Simulation summary

compound & case & theory & remark & ¹⁷O C_Q [MHz] \\
\hline
amorphous In-Zn oxide (In:Zn = 1:1) & O atom (bonded to 2 In and 2 Zn; 3.30 Å from the defect) at an O vacancy holding one H (charge +1; as H on metal; the missing O was bonded to 1 In and 3 Zn; nearest metals Zn at 1.9 Å, Zn at 2.0 Å, Zn at 2.1 Å, Zn at 2.7 Å and In at 3.0 Å) & LAK on r2SCAN geometries & such values missed their lab check; a learned potential made the glass; includes a lasting rearrangement of the glass & 2.25 \\